SnB<sub>2</sub>TiO<sub>6</sub> [R-3], under biaxial strain of -0.8% in the (11-20) plane
functional: HSE06
calculated minimum direct band gap: 3.149 eV

SrMg<sub>3</sub>SnN<sub>4</sub> [Cm]
functional: PBEsol
atomic volume: 14.1 Å3/atom

Mg<sub>2</sub>RuGa<sub>3</sub> [R-3m]
functional: PET-OMat-S (machine-learned potential)
B<sub>0</sub>: 94 GPa

Ta<sub>2</sub>WMoN<sub>4</sub> [Amm2]
functional: PET-OMat-S (machine-learned potential)
atomic volume: 10.6 Å3/atom

KNaZnTe<sub>2</sub> [I-4m2]
functional: PET-OMat-S (machine-learned potential)
atomic volume: 32.6 Å3/atom

BeAg2PbTe3Se [P1]
functional: r2SCAN
density: 6.267 g/cc
average nearest-neighbor distance ⟨d<sub>NN</sub>⟩: 2.486 angstrom
lattice parameter a: 6.236 angstrom
cell length b: 6.313 angstrom
c: 7.425 angstrom
average Pb-site bond length (4 nearest neighbors): 2.859 angstrom

Cd3SSeTe [P3m1, No. 156]
functional: B1WC
calculated bandgap energy: 0.86 eV

HfTe3 [P21/m]
functional: HSE06+D3(BJ)
atomic volume: 26.9 Å3/atom

CaAu<sub>2</sub>Si<sub>2</sub> [I4/mmm], lattice fixed to that of CaAu<sub>2</sub>Ge<sub>2</sub>
functional: PBEsol
electronic DOS in a window of about ±0.2 eV centered on the Fermi energy: 0.304 states/eV per atom

GeSi5 [Imm2], at 4 GPa
functional: PET-OMAD-S (machine-learned potential)
atomic volume: 19.5 Å3/atom

CdSn3TeSSe2 [Amm2]
functional: LDA
atomic volume: 25.8 Å3/atom

MgCr<sub>2</sub>SnO<sub>6</sub> [R3]
functional: r2SCAN
formation energy from the elements: -2.34 eV atom⁻¹